Simulation summary

N12-SX gives the (110) surface of Cs2CrF6 (Fm-3m) (12.6 Å film) a magnetic moment of 0.22 μB/atom.